Compound  Space group  System  Theory  Remark  Result
Ir<sub>2</sub>ZnGa  P4/mmm  -  r2SCAN+SOC  -  electronic density of states near the Fermi level (within about 0.4 eV) 0.294 states/eV per atom
Ta<sub>3</sub>V<sub>3</sub>SiGe<sub>2</sub>  P-62m  -  GGA-PBEsol  -  electronic density of states near the Fermi level (within about 0.4 eV) 0.876 states/eV per atom; spin polarisation near the Fermi level -6.27 %; Voigt–Reuss–Hill shear modulus 89.89 GPa; Hill-averaged Young's modulus 234.9 GPa; C<sub>11</sub> 318.5 GPa; C<sub>12</sub> 144.2 GPa
Pd<sub>3</sub>In  Pm-3m  Ag<sub>In</sub>, 1 in 8  r²SCAN  -  electronic density of states near the Fermi level (within about 0.4 eV) 0.755 states/eV per atom
Y<sub>3</sub>Se<sub>2</sub>  R-3m  Vac<sub>Y</sub><sup>0</sup> (6-fold site), 35-atom cell  LDA  -  electronic density of states near the Fermi level (within about 0.4 eV) 0.857 states/eV per atom
NbWSe<sub>3</sub>Te  P3m1  -  rVV10  -  electronic density of states near the Fermi level (within about 0.4 eV) 0.521 states/eV per atom
PdAu<sub>4</sub>In<sub>2</sub>  Cmmm  Vac<sub>Au</sub><sup>0</sup> (site 1 of 2), 28-atom cell  r2SCAN+SOC  -  electronic density of states near the Fermi level (within about 0.4 eV) 0.360 states/eV per atom
full-Heusler MnCo<sub>2</sub>Al  -  Fe<sub>Al</sub>, 1 in 8  r2SCAN+rVV10  -  electronic density of states near the Fermi level (within about 0.4 eV) 0.730 states/eV per atom; spin polarisation near the Fermi level 23.04 %; total spin moment per cell 37.66 μ_B; maximum atom-resolved spin moment 2.967 μ_B
ZrTi<sub>2</sub>TaN<sub>4</sub>  P2/m  Sn<sub>Zr</sub>, 1 in 4  r2SCAN+SOC  -  electronic density of states near the Fermi level (within about 0.4 eV) 0.410 states/eV per atom
Nb<sub>3</sub>CN<sub>2</sub>  P2<sub>1</sub>  As<sub>N</sub> (site 1 of 2), 1 in 8  GGA-PBEsol  -  electronic density of states near the Fermi level (within about 0.4 eV) 0.378 states/eV per atom
WMoSi2  P4mm  neutral W-on-Si antisite (next to 2 Mo, 8 Si and 4 W), 32-atom cell  r²SCAN  -  electronic density of states near the Fermi level (within about 0.4 eV) 0.362 states/eV per atom
CaPdAs<sub>2</sub>  P2<sub>1</sub>/m  Ge<sub>As</sub> (4-fold site), 1 in 16  r²SCAN  -  electronic density of states near the Fermi level (within about 0.4 eV) 0.338 states/eV per atom
Zr<sub>3</sub>TiPd<sub>12</sub>  P-3m1  -  HISS  -  electronic density of states near the Fermi level (within about 0.4 eV) 0.176 states/eV per atom; alloy formation enthalpy from the P63/mmc parent compounds TiPd<sub>3</sub> and ZrPd<sub>3</sub> 5.736 meV atom⁻¹
Ca<sub>2</sub>PtAuN  P4/mmm  Vac<sub>Pt</sub><sup>0</sup>, 30-atom cell  r²SCAN  -  electronic density of states near the Fermi level (within about 0.4 eV) 0.441 states/eV per atom
NbCuAl<sub>2</sub>  P4/mmm  Pd<sub>Cu</sub>, 1 in 8  r²SCAN  -  electronic density of states near the Fermi level (within about 0.4 eV) 0.301 states/eV per atom
Au<sub>3</sub>InSbBi  P2<sub>1</sub>/m  -  vdW-DF-cx  -  electronic density of states near the Fermi level (within about 0.4 eV) 0.429 states/eV per atom
Ti<sub>2</sub>RhC  R-3m  Vac<sub>C</sub><sup>0</sup>, 28-atom cell  GGA-PBEsol  -  electronic density of states near the Fermi level (within about 0.4 eV) 0.745 states/eV per atom
Ti3S5Te  P3m1  -  HISS  -  electronic density of states near the Fermi level (within about 0.4 eV) 0.229 states/eV per atom
LaYOs4  F-43m  Lu substituting for Y, 1 in 4  AM05  -  electronic density of states near the Fermi level (within about 0.4 eV) 1.119 states/eV per atom
SrYPb6  Fm-3m  Sn substituting for Pb, 1 in 24  GGA-PBEsol  doubtful  electronic density of states near the Fermi level (within about 0.4 eV) 0.445 states/eV per atom
CaCo<sub>2</sub>SiP  I4mm  Co<sub>Si</sub><sup>0</sup>, 25-atom cell  GGA-PBEsol  -  electronic density of states near the Fermi level (within about 0.4 eV) 0.679 states/eV per atom
La<sub>2</sub>Pd<sub>6</sub>B  P-3m1  -  HISS  -  electronic density of states near the Fermi level (within about 0.4 eV) 0.239 states/eV per atom
Ag<sub>5</sub>Sn<sub>2</sub>  P-1  Au<sub>Ag</sub> (next to 8 Ag and 4 Sn), 1 in 20  HSE12s  -  electronic density of states near the Fermi level (within about 0.4 eV) 0.267 states/eV per atom
Fe<sub>2</sub>TlSnO<sub>6</sub>  R3  As<sub>Sn</sub>, 1 in 4  LDA  doubtful: the cells may differ in a second way, such as a distortion that only some of them made, so their differences needn't come from the stated change  electronic density of states near the Fermi level (within about 0.4 eV) 0.493 states/eV per atom; spin polarisation near the Fermi level -12.30 %; total spin moment per cell 1.723 μ_B
TaW3S4Se4  Pm  -  GFN1-xTB (tight binding)  -  electronic density of states near the Fermi level (within about 0.4 eV) 0.347 states/eV per atom
Ca2S  R-3m  -  r2SCAN-L  -  electronic density of states near the Fermi level (within about 0.4 eV) 0.429 states/eV per atom
Y<sub>8</sub>GaGe<sub>3</sub>Te<sub>4</sub>  R-3m  -  HSE  -  electronic density of states near the Fermi level (within about 0.4 eV) 0.313 states/eV per atom
Fe2MnSnN  P4/mmm  Cu substituting for Fe, 1 in 12  WC  -  electronic density of states near the Fermi level (within about 0.4 eV) 0.988 states/eV per atom; spin polarisation near the Fermi level -13.72 %; total spin moment per cell 22.47 μ_B; maximum atom-resolved spin moment 1.868 μ_B
Sc<sub>2</sub>Ti<sub>2</sub>N<sub>3</sub>  P-1  -  GGA-PBEsol  -  electronic density of states near the Fermi level (within about 0.4 eV) 0.404 states/eV per atom
AuCu6Sn5  Pm  -  r2SCAN+SOC  -  electronic density of states near the Fermi level (within about 0.4 eV) 0.352 states/eV per atom
VPd3  Pm-3m  Cd substituting for V, 1 in 8  GGA-PBEsol  -  electronic density of states near the Fermi level (within about 0.4 eV) 0.923 states/eV per atom; spin polarisation near the Fermi level 59.71 %; maximum atom-resolved spin moment 1.359 μ_B
YAuSi  P63/mmc  Sn substituting for Si, 1 in 8  r2SCAN+SOC  -  electronic density of states near the Fermi level (within about 0.4 eV) 0.401 states/eV per atom
TaSn4S6Se4  P3m1  N substituting for S (site 6 of 6), 1 in 18  r²SCAN  -  electronic density of states near the Fermi level (within about 0.4 eV) 0.277 states/eV per atom